First-principles data

According to RPBE ΔSCF on r2SCAN+rVV10 geometries, a surface Mo atom (bonded to H and 10 Mo, and to C of the adsorbate; 0.1 Å above the adsorbate-free surface's top heavy atom) beside intact adsorbed Ta(NtBu)(NEt2)3 on bare Mo(110) surface (coverage 0.65 per nm²) (remark: its lab check passed, but had no case like this) has a binding energy of the Mo 3d5/2 photoemission line (zero at the Fermi level, calibrated using one measured line) of 227.70 eV and a XPS chemical shift of Mo 3d5/2 from the substrate component of -0.20 eV.